According to GGA-PBEsol, the (010) surface of Si2GeN4 (P21/m) (5.9 Å film) has a surface energy of 2.52 J/m^2.